Simulation summary

r²SCAN run on (001) CePdIn4 surface in Cmcm, top layer a half-occupied layer of CePdIn, then In finished: mean in-plane tensile surface stress = 0.5 N/m
r²SCAN run on (10-10) Ca6Sn2Ge surface in P-62m, top layer Ca, then Sn finished: mean in-plane tensile surface stress = 0.0 N/m
r²SCAN run on RhSi in Pnma, (001) surface, ending in Si over Rh finished: mean in-plane tensile surface stress = -0.8 N/m
r²SCAN run on (001) double perovskite Sr2MnReO6 surface, top layer a half-occupied layer of Sr2O2, then 2 O, MnRe, 2 O, Sr2O2 and 2 O finished: mean in-plane tensile surface stress = 1.6 N/m